carborundum (space group F-43m), As substituting for Si at an intrinsic stacking fault (ISF) on (111), net charge +1 e
functional: r2SCAN (VASP)
remark: not checked against measurements; uncertain by about 0.01 eV from the potential step across the fault
dopant segregation energy at the site closest to the fault plane, taken from the side of the polar fault with the lower dopant energy, negative values meaning segregation is favored: 0.139 eV
minimum segregation energy over sites near the planar fault, for the side of the polar fault on which the defect has the lower energy, negative if bound to the fault: 0.032 eV

elemental ruthenium (space group P6$_{3}$/mmc), Ca substituting for Ru at the unstable stacking fault for 1/3[-12-10] slip on (10-10)
functional: PBEsol on r2SCAN geometries
remark: not checked against measurements
segregation energy at the site closest to the fault plane (negative = bound): -1.266 eV